DFT results

Crystal & Case & Functional & Remark & ¹⁷O NMR quadrupolar coupling parameter C_Q [MHz] \\
\hline
low-density amorphous InGaZnO$_{4}$ (5.53 g/cm³) & O atom (bonded to 1 In and 2 Zn at 1.88 to 2.15 Å), pristine structure from quench run 2 & LAK on r2SCAN geometries & such values missed their lab check; a learned potential made the glass & 1.60 \\